When the gas-phase ion-pair formation e⁻ + Me2S2 → CH3SSCH2⁺ (rearranged) + H⁻ + e⁻ (parent molecule: dimethyl disulfide) is calculated with B2GP-PLYP-D3(BJ)//ωB97X-D3(BJ) (remark: not checked against measurements), the 0 K thermochemical threshold energy is 10.25 eV.
When an O atom (bonded to 4 Zn; 2.92 Å from the defect) at an O vacancy holding one H (charge -1; as H on metal; the missing O was bonded to 4 Zn; nearest metals Zn at 1.8 Å, Zn at 1.9 Å, Zn at 2.2 Å, Zn at 2.8 Å and Zn at 3.4 Å) in amorphous indium zinc oxide with an atomic In:Zn ratio of 1:5 is calculated with DFT-r2SCAN (remark: such values missed their lab check; a learned potential made the glass; it may ionize in a larger cell; metals trap two of the electrons, and in HSE06 such forms are almost never as stable as charge +1), the nuclear quadrupole coupling constant C_Q of ¹⁷O is -2.47 MHz and the asymmetry η$_{Q}$ of the quadrupole coupling tensor is 0.58.
When conversion of surface-bound cyclo[CCH(O)CH$_{2}$CH$_{2}$CCHCH$_{2}$CH] to cyclo[CCH(O)CH$_{2}$CH$_{2}$CCHCHCH] by O adatoms, with OH* as co-product, on Rh(211) is calculated with rev-vdW-DF2 (remark: this method missed its lab check), the transition-state energy relative to the separately adsorbed reactants is 1.42 eV.
When hexafluoroacetylacetone (enol) adsorbed on bare NiSi(010), in the setting Pnma, whose b is the shortest axis (adsorbed without dissociation, 0.89/nm²) is calculated with r²SCAN+rVV10 (remark: not checked against measurements; the thin slab distorts; the surface is metastable, as it has a lower form), the binding energy to the surface (negative if bound) is -3.09 eV.
When an O atom (bonded to 2 Ga and 1 Zn at 1.83 to 1.90 Å) in non-crystalline InGaZnO$_{4}$ formed by cooling at 3 kelvin per picosecond (non-defective cell, melt-quench realization 5) is calculated with DFT-r2SCAN (remark: such values missed their lab check; a learned potential made the glass), the nuclear quadrupole coupling constant C_Q of ¹⁷O is 4.93 MHz and the asymmetry η$_{Q}$ of the quadrupole coupling tensor is 0.77.
When the gas-phase dissociation Ta(O)H(OiPr)2⁻ → TaO(OiPr)2⁻ + H is calculated with ωB97M-V//ωB97X-D3(BJ) (remark: not checked against measurements; the ion is at best metastable; a dipole-bound anion wouldn't show in this basis), the dissociation energy at 0 K is 2.46 eV.
When the gas-phase dissociative ionization e⁻ + Ru(PhEt)(cod) → Ru(cod) + PhEt⁺ + 2 e⁻ (PhEt: ethylbenzene, cod: 1,5-cyclooctadiene) is calculated with ωB97M-V//ωB97X-D3(BJ) (remark: not checked against measurements), the 0 K thermochemical threshold energy is 11.21 eV.
When the reaction Si-O + H2O → Si-OH + H-O of one molecule with one Si-O bond in glassy Si$_{2}$N$_{2}$O (site-averaged over 3 representative bonds) is calculated with r²SCAN on r²SCAN+rVV10 geometries (remark: the same calculation in r2SCAN+rVV10 missed its lab check on reaction energies; a learned potential made the glass; at some sites the attacked bond doesn't fully break), the ΔE$_{rxn}$ (vs. free molecule + empty glass, negative = favourable) is 1.60 eV.
When B–O bond cleavage in adsorbed BO on Mo(110), leaving B* and O* is calculated with harmonic transition-state theory on rev-vdW-DF2 (remark: this method missed its lab check on barriers), the log10(k$_{f}$/s⁻¹) at 200 °C is 2.0, the log10(k$_{f}$/s⁻¹) at 300 °C is 3.9, the log10(k$_{f}$/s⁻¹) at 400 °C is 5.3 and the log10 of the reverse reaction rate per site in s⁻¹ at unit coverages and 300 °C is 2.0.
We ran PBE0-D3(BJ)/SMD//B3LYP-D4 with 12 explicit outer waters on the aqueous equilibrium [Co(H2O)6]³⁺ + HO2⁻ ⇌ [Co(HO2)(H2O)5]²⁺ + H2O (ligand, in any protonation state: peroxide) (remark: the same calculation in ωB97M-V/SMD missed its lab check; the method's mean absolute error on like measurements is 2.2 log units; a ligand is largely a radical, so the oxidation state is only formal) and found that its decadic logarithm of the complexation constant at 25 °C is 22.5.
We ran DFT-r2SCAN on an O atom (neighbours Ga at 1.85 Å (which has 5 O), In at 2.04 Å (6 O), In at 2.24 Å (6 O)) in amorphous In-Ga oxide (In:Ga = 1:5) (defect-free, quenched sample 2) (remark: not checked against measurements; a learned potential made the glass) and found that its ΔE$_{B}$(O 1s, initial state) with respect to the pristine-film O average is -0.70 eV.
We ran r²SCAN+rVV10 on the reaction Zr(CH3)* + F* + Al(CH3)3(g) → Zr(CH3)2* + AlF(CH3)2(g) at a top Zr atom (originally bonded to 6 F) on β-ZrF4(100) (1.54 nm² cell) (remark: not checked against measurements) and found that its ligand uptake energy (negative = exothermic) is 0.45 eV.
We ran DFT-r2SCAN on a Pt substitutional on Ga in gallium nitride (GaN) (energetically preferred configuration in each charge state) (remark: not checked against measurements) and found that its (-/0) acceptor level above the valence band is 1.91 eV, its pressure derivative of the (0/-1) level position above the valence-band maximum is 2 meV/GPa and its d(E$_{C}$ − E$_{T}$)/dp, 0/-1 level is 34 meV/GPa.
We ran r²SCAN+rVV10 on a parallel bilayer of H-MoTe2 with its upper layer shifted 5/12 of the cell's long diagonal from AbA AbA stacking (at -4% biaxial strain, sites lettered from the bottom, anions in capitals, AbA BcB is at 1/3) (remark: not checked against measurements) and found that its ΔE$_{tot}$ w.r.t. AbA BcB stacking is 8.37 meV per unit cell, its interlayer spacing d (between the facing atomic planes) is 3.722 angstrom and its potential step ΔV (upper minus lower vacuum) is -20.5 mV.
When interstitial O in amorphous In-Ga-Zn oxide (In:Ga:Zn = 3:2:1) (at a site where it rests at charge 0 as a peroxide ion, with O bonded to Ga at 1.94 Å, Ga at 2.00 Å, and O bonded to Zn at 1.97 Å, Zn at 2.35 Å) is calculated with DFT-r2SCAN (remark: a learned potential made the glass; not checked against measurements, and a related check on crystals missed; the RPA puts such levels lower in energy; one site in one model), the (2-/0) transition level below the conduction band is 0.74 eV.
We ran ωB97X-D3(BJ) on gaseous AlMe2F⁺ (doublet, cation of: fluorodimethylaluminium) and found that its highest spin population of a single coordinated methyl group from Hirshfeld analysis is 0.69 and its integrated spin density on the F atom (Hirshfeld partitioning) is 0.01.
When the reaction SiMe3(NEt2) → SiMe3* + NEt2* (SiMe3(NEt2) = (diethylamino)trimethylsilane) on bare tungsten(110) (1.13 nm² of surface per supercell) is calculated with r²SCAN+rVV10, the Si–N separation at the saddle point for the bond that breaks is 2.03 angstrom and the TS imaginary frequency (lower bound) is 83 cm^-1.
We ran PBEsol + Boltzmann transport with a constant mean free path on Pd$_{5}$TlSe (P4/mmm) (DFT-r2SCAN optimised crystal structure) (remark: the same calculation in r2SCAN missed its lab check) and found that its ordinary low-field Hall coefficient R$_{H}$ for B ∥ a at 295 K (negative for electrons) is -2.01 ×10⁻¹⁰ m³/C, its low-field ordinary Hall coeff. (295 K, B ∥ c, n-type negative) is -4.35 ×10⁻¹⁰ m³/C and its direction-averaged ordinary low-field Hall coefficient R$_{H}$ at 295 K (negative for electrons) is -2.79 ×10⁻¹⁰ m³/C.
We ran DFT-r2SCAN on the I$_{1}$ stacking fault on (0001) in indium nitride (InN) (P6$_{3}$mc) (normal strain of −3% across the plane (negative = compressive), σ$_{⊥}$ held at the resulting value and its work included) and found that its expansion normal to the fault plane is 0.029 angstrom and its potential energy offset for electrons across the fault, cation-face side minus anion-face side is -0.139 eV.
When an ordered monolayer of the phosphonic acid C11H25O4P (R-PO(OH)2 → RPO3H* + H*, R = 11-hydroxyundecyl, H* on a surface anion) on clean (0001) facet of α-phase Al$_{2}$O$_{3}$ (2.56 molecules per square nanometre, with 1 in the computational cell) is calculated with rev-vdW-DF2 (remark: this kind of calculation missed its lab check; such tilts were far too large; protons moved, so the layer isn't quite the equation's product; includes a rearrangement of the surface), the θ$_{tilt}$ of the chains (vs surface normal) is 64 degrees.
When an Al atom (bonded to 3 O at 1.80 to 1.83 Å and 1 As at 2.41 Å; 1.3 Å into the amorphous Al2O3 from the interface) in a stack of Al2O3 on As-terminated GaAs(001) is calculated with HSE06 ΔSCF (remark: atoms' shifts narrowly missed their lab check; one small model of the interface; the frozen core made Al's shifts 12% off in test molecules), the Al 2p binding energy shift relative to the average inside the amorphous Al$_{2}$O$_{3}$ is -0.55 eV.
We ran rev-vdW-DF2//r²SCAN+rVV10 on the reaction SiH2Cl2(g) → SiHCl2* + H* (dissociative adsorption) at the two atoms of one dimer (bare Si and bare Si) on clean Si(001)-2×1 (2.36 nm² cell) (remark: r2SCAN+rVV10 missed its lab check on barriers) and found that its activation barrier relative to the adsorbed state is 0.20 eV, its ΔE$_{TS}$ with reactants at infinite separation as reference is -0.17 eV, its activation energy of the reverse reaction is 2.01 eV and its maximum uphill energy along the reaction pathway, from any state to any later one is 0.20 eV.
We ran r²SCAN-D4/SMD//B3LYP-D4 with no outer waters on the aqueous conversion of [In(C2H5O7P2)(OH)(H2O)3]⁻ (octahedral, singlet, ligand bound by 2 phosphoryl O, protonated at alcohol O and phosphoryl O) to [In(C2H5O7P2)(OH)(H2O)2]⁻ (octahedral, singlet, ligand bound by 3 phosphoryl O, protonated at alcohol O and phosphoryl O) (balanced by liquid water; ligand, in any protonation state: 1-hydroxyethane-1,1-diphosphonate) (remark: not checked against measurements) and found that its standard Gibbs energy change (ΔG°, 25 °C) is 25.8 kJ/mol.
We ran HSE06 on r²SCAN+rVV10 geometries on an unsupported 8-cation-layer ZrO$_{2}$ (112) slab cleaved from the tetragonal P42/nmc phase (3.6 × 3.6 × 5.2 Å cell setting, surface peroxide formed by adding 1 O per face per 37 Å² cell) (remark: not checked against measurements; the k-mesh can miss a band edge) and found that its ionisation energy (mean of both faces) is 7.49 eV, its mean of the top- and bottom-surface EAs is 2.40 eV and its computed band gap (counting any surface states) is 5.09 eV.